Formula & Space group & Case & experimental value & Theory & Remark & Computed smallest direct gap [eV] \\
\hline
InB$_5$N$_6$ & No. 189 & at a pressure of 6 GPa & - & HSE06@PBE & - & 3.022 \\
MgSiO3 & R3c & - & MgSiO3 (enstatite, Pbca): band gap 8.8 eV (300 K, normal-incidence specular reflectance) & PBE & - & 5.619 \\
CsLiCrO4 & F-43m & +3% biaxial strain in the (111) plane & - & HSEsol & - & 4.183 \\
TiSi2O6 & C2/c & - & - & HSE06 & - & 5.131 \\
Cd2HgS2Se & P3m1 & - & - & LDA & doubtful: the gap is so narrow that the bands may be crossed or inverted & 0.085 \\
B20 CoSi & - & (001) plane strained biaxially by +3% & - & PBE0 & doubtful: the step to a band edge, which was taken from another method's bands, may not hold here & 0.817 \\
Li$_2$HOCl & No. 62 & (001) plane strained biaxially by +2.4%, remaining dimensions unchanged & - & r²SCAN+D3(BJ) & - & 5.749 \\
CaCd$_2$As$_2$ & No. 164 & (0001) plane strained biaxially by -1.5% & - & LDA (VWN) & doubtful: the gap is so narrow that the bands may be crossed or inverted & 0.038 \\
TiS$_2$ & No. 186 & with the lattice vectors of SnS$_2$ & - & PBE+D3(BJ) & - & 0.271 \\
PbSnS2 & R-3m & - & - & PBEsol0 & doubtful: the step to a band edge, which was taken from another method's bands, may not hold here & 0.817 \\
ScCdInO$_4$ & No. 160 & - & - & SCAN & - & 1.536 \\
YbMg$_2$SbBi & No. 156 & -2.25% [0001] uniaxial strain, lateral dimensions fixed & - & HSE06 & 4f levels left out & 1.415 \\